Calculated properties

Within SevenNet-0 (machine-learned potential), ordered Sn$_{0.3}$Ge$_{0.4}$Si$_{0.3}$ (No. 44) (remark: without LO-TO splitting) is found to have a highest-frequency Γ mode without LO–TO splitting of 343 1/cm.